Computed values

Ca4Pt3 in R-3m, neutral Pt-site vacancy (site 2 of 2), 28-atom simulation cell | N12 | electronic density of states near the Fermi level (within about 0.4 eV) 0.409 states/eV per atom